Simulation summary

## orthorhombic ScPd₂ (Fddd)
HSE12 results
DOS near E_F (about ±0.2 eV): 0.330 states/eV per atom

## monoclinic Ti₂V₃C₄ (C2/m), at 8 GPa
r²SCAN results
DOS near E_F (about ±0.2 eV): 0.398 states/eV per atom

## tetragonal Hf₃NbC₄ (P4/mmm)
r²SCAN results
DOS near E_F (about ±0.2 eV): 0.197 states/eV per atom

## tetragonal HfFeGa₅ (P4/mmm), -3.6% uniaxial strain along [100]
r²SCAN results
DOS near E_F (about ±0.2 eV): 0.309 states/eV per atom
elastic strain energy: 13.36 meV per atom
uniaxial normal stress (compression negative): -7.505 GPa

## cubic BeSiB (F4̄3m), on the lattice of BeAlB
HSE results
DOS near E_F (about ±0.2 eV): 0.317 states/eV per atom
mean carrier speed at the Fermi energy: 10.96 10⁵ m/s

## trigonal HfSnSe₂Te₂ (P3̄m1), -2.4% uniaxial strain along [0001]
rVV10 results
DOS near E_F (about ±0.2 eV): 0.200 states/eV per atom
elastic strain energy: 1.987 meV per atom
uniaxial normal stress (compression negative): -0.817 GPa

## trigonal LaZrAu₂Ge₂ (P3̄m1)
GGA-PBEsol results
DOS near E_F (about ±0.2 eV): 0.628 states/eV per atom

## tetragonal BaMgAgGe₂ (I4̄m2)
DFT-LDA results
DOS near E_F (about ±0.2 eV): 0.274 states/eV per atom

## cubic TiIr₇ (Fm3̄m), +2% biaxial strain in the (001) plane, other dimensions held
HISS+SOC results
DOS near E_F (about ±0.2 eV): 0.631 states/eV per atom
elastic strain energy: 28.70 meV per atom
mean in-plane stress σ_∥ (positive = tensile): 15.71 GPa

## orthorhombic HfTa₂W₃ (Amm2), on the lattice of TiTa2W3
HSE results
DOS near E_F (about ±0.2 eV): 0.687 states/eV per atom

## tetragonal SrCr₂C₂ (I4/mmm), +1% biaxial strain in the (001) plane
r2SCAN+rVV10 results
DOS near E_F (about ±0.2 eV): 0.431 states/eV per atom
spin polarization near E_F: 23.26 %
highest spin moment of any atom: 1.850 μB

## tetragonal Mg₂Y₃Sc (P4/mmm)
GGA-PBEsol results
DOS near E_F (about ±0.2 eV): 1.455 states/eV per atom

## trigonal Y₂Pt₃PdGa₂ (P3m1)
TM results
DOS near E_F (about ±0.2 eV): 0.519 states/eV per atom

## CsCl-type RhIn (Pm3̄m), -3% biaxial strain in the (001) plane, other dimensions held
r2SCAN+rVV10 results
DOS near E_F (about ±0.2 eV): 0.399 states/eV per atom
mean carrier speed at the Fermi energy: 5.433 10⁵ m/s
elastic strain energy: 35.51 meV per atom
mean in-plane stress σ_∥ (positive = tensile): -12.44 GPa

## tetragonal TiV₃C₂N₂ (I4/mmm)
GGA-PBEsol results
DOS near E_F (about ±0.2 eV): 0.585 states/eV per atom
modulus of rigidity (Hill average): 212.0 GPa
E_VRH: 522.2 GPa
c11: 696.5 GPa
c12: 146.0 GPa
c13: 145.8 GPa

## tetragonal Ba₄Zn (I4/m)
BEEF-vdW results
DOS near E_F (about ±0.2 eV): 1.347 states/eV per atom

## cubic V₃Re (Fm3̄m)
M11-L results
DOS near E_F (about ±0.2 eV): 1.056 states/eV per atom
mean carrier speed at the Fermi energy: 4.073 10⁵ m/s

## Pd (R-3m)
WC results
DOS near E_F (about ±0.2 eV): 2.277 states/eV per atom

## cubic BaSrCoNiO₆ (F4̄3m)
r²SCAN results
DOS near E_F (about ±0.2 eV): 0.483 states/eV per atom
spin polarization near E_F: -47.75 %
highest spin moment of any atom: 2.474 μB

## cubic IrPtGe (F4̄3m)
SCAN results
DOS near E_F (about ±0.2 eV): 0.298 states/eV per atom
mean carrier speed at the Fermi energy: 10.54 10⁵ m/s

## tetragonal Mo₃Al₂Cu₃ (P4̄m2)
HSE results
DOS near E_F (about ±0.2 eV): 0.429 states/eV per atom

## rhombohedral Mo₂O₃ (R3̄c)
GGA-PBEsol results
DOS near E_F (about ±0.2 eV): 0.156 states/eV per atom

## trigonal CoPt₂Si₆ (P3̄m1)
SCAN results
DOS near E_F (about ±0.2 eV): 0.166 states/eV per atom

## rhombohedral RuPt₂Al₄ (R3̄m)
DFT-LDA results
DOS near E_F (about ±0.2 eV): 0.266 states/eV per atom

## orthorhombic WAlO₄ (Cmmm), -3% uniaxial strain along [001]
r²SCAN results
DOS near E_F (about ±0.2 eV): 0.156 states/eV per atom
elastic strain energy: 11.85 meV per atom
uniaxial normal stress (compression negative): -13.07 GPa

## Sc2CS (R-3m)
DFT-LDA results
DOS near E_F (about ±0.2 eV): 0.082 states/eV per atom

## Ca2ScC3 (Immm)
HSE results
DOS near E_F (about ±0.2 eV): 0.236 states/eV per atom

## tetragonal YNi₂Si₂ (I4/mmm), -2% biaxial strain in the (110) plane
r²SCAN results
DOS near E_F (about ±0.2 eV): 0.552 states/eV per atom
elastic strain energy: 9.234 meV per atom
mean in-plane stress σ_∥ (positive = tensile): -4.927 GPa

## δ-WC, +2.4% uniaxial strain along [0001]
HSE12+SOC results
DOS near E_F (about ±0.2 eV): 0.068 states/eV per atom
elastic strain energy: 18.44 meV per atom
uniaxial normal stress (compression negative): 23.65 GPa

## tetragonal HfTaAg (P4/nmm)
SCAN results
DOS near E_F (about ±0.2 eV): 0.773 states/eV per atom

## rhombohedral BaRuAs₂ (R3̄m)
HSE results
DOS near E_F (about ±0.2 eV): 0.390 states/eV per atom

## hexagonal TiPdAl (P6₃/mmc)
r²SCAN results
DOS near E_F (about ±0.2 eV): 0.707 states/eV per atom